Computed values

bare θ-TaN(0001), ending in Ta, surface Ta atom (bonded to 3 N, and to Cl and Hf of the adsorbate; level with the adsorbate-free surface's top heavy atom; one of 2 alike) beside reacted HfCl4 (split into Cl2Hf (on Ta) and 2 × Cl (on Ta)), coverage 1.12 per nm² by r2SCAN on r2SCAN+rVV10 geometries (remark: the surface is metastable, as it has a lower form; other products may be lower) => initial-state Bader charge of Ta (no core hole) 0.88 e, q_Bader(Ta) with the core hole (hole charge included) 0.21 e